| formula | symmetry | system | method | remark | result |
|---|---|---|---|---|---|
| baddeleyite-type hafnium oxide | - | Y dopant on a Hf site adjacent to a S dopant on an O site | HSE06 | the host may rearrange around S_O–Y_Hf(+5); S_O–Y_Hf(+5) may not be converged; the host may rearrange around S_O(+6); S_O(+6) may not be converged; a level of S_O–Y_Hf may be missing | binding energy (positive if they attract) (S_O(+6) + Y_Hf(-1) → S_O–Y_Hf(+5)) 1.76 eV |
| bismuth triiodide | P-31m | Sn dopant on a Bi site | r2SCAN+rVV10 with HSE06 band edges | - | transition level above valence band (0/-1) 1.38 eV; transition level below conduction band (0/-1) 1.50 eV |